Simulation summary

amorphous SiO2 surface carrying 4.1 × 10¹⁴ OH/cm², band of the Si-C stretch of CH3 bonded to Si (mixed with the motion of the slab's own bonds; one mode per cell) at the reacting site after the step O-H* + SiMe3Cl → O-SiMe3* + HCl, 1.5 nm² per periodic cell by r2SCAN+rVV10 (remark: one small patch, and a learned potential made the glass; the product may have lower forms) => mean length of the bonds involved in the stretch 1.854 Å, Cartesian interatomic force constant along the bond 15.8 eV/Å²